Computed values

compound; space group; system; theory; net moment [μB per atom]
PdCoTi4; P4/mmm; (101)-oriented surface, thickness t = 11.4 Å; WC; 0.00